{"formula": "ScCrHfO5", "sg": "Cc", "xc": "DFT (PBE)", "theoretical Eg^dir [eV]": 1.75}
{"formula": "CuB2PS2", "sg": "I-4m2", "xc": "r2SCANh", "theoretical Eg^dir [eV]": 1.12, "density [g/cm3]": 3.74, "energy relative to competing phases [meV/atom]": 86}
{"formula": "LuWO4Cl", "sg": "P-1", "xc": "HSE06 hybrid DFT", "theoretical Eg^dir [eV]": 5.05}
{"formula": "K2SrTe2", "sg": "P-3m1", "xc": "HSE06 hybrid DFT", "theoretical Eg^dir [eV]": 2.97}
{"formula": "RbAuS", "sg": "Cmcm", "xc": "HSE06 hybrid DFT", "theoretical Eg^dir [eV]": 3.10, "density [g/cm3]": 5.48, "energy relative to competing phases [meV/atom]": -28}
{"formula": "AgCdCrF5", "sg": "Pmmm", "xc": "r2SCAN+U", "theoretical Eg^dir [eV]": 1.72}
{"formula": "Li2CdSiS4", "sg": "Pna21", "xc": "HSEsol", "theoretical Eg^dir [eV]": 3.96, "density [g/cm3]": 2.89, "experiment": "Li2CdSiS4 (orthorhombic, Pmn21): band gap 3.76 eV, density 2.88 g/cm³ (X-ray density)"}
{"formula": "KPbLuF6", "sg": "Cmc21", "xc": "DFT (PBE)", "theoretical Eg^dir [eV]": 5.37}
{"formula": "rubidium perchlorate (RbClO4)", "sg": "Pnma", "xc": "r2SCAN meta-GGA", "theoretical Eg^dir [eV]": 6.67}
{"formula": "CaGa2P2", "sg": "R-3m", "xc": "HSE06 hybrid DFT", "theoretical Eg^dir [eV]": 1.39, "density [g/cm3]": 3.80, "energy relative to competing phases [meV/atom]": -28, "experiment": "CaGa2P2 (hexagonal, P63/mmc): density 3.853 g/cm³ (single crystal, 200 K, X-ray density)"}
{"formula": "Sc2BrCl2", "sg": "C2/m", "xc": "HSEsol", "theoretical Eg^dir [eV]": 1.21, "density [g/cm3]": 3.35, "energy relative to competing phases [meV/atom]": 25}
{"formula": "BaBeF4", "sg": "Pnma", "xc": "PBE0", "theoretical Eg^dir [eV]": 10.73, "density [g/cm3]": 4.41}